First-principles data

Q: What does r²SCAN+rVV10 give for a shorted capacitor of wurtzite ZnO (0001) between N-ended TiN(111) electrodes (8 cation planes thick, rock-salt TiN strained to fit the film, single domain, at the interface that the polarization points away from) (remark: not checked against measurements; an electrode reconstructed; an interface reacted; the film reconstructed here)?
A: The areal density of contacts between oxygen in the film and nitrogen in the electrode is 1.6 per nm², the closest O(film)···N(electrode) contact is 1.47 Å, the average O–N contact length (O in the film, N in the electrode) is 1.47 Å, the areal density of contacts between oxygen in the film and titanium in the electrode is 9.5 per nm², the closest O(film)···Ti(electrode) contact is 1.86 Å and the average O–Ti contact length (O in the film, Ti in the electrode) is 2.11 Å.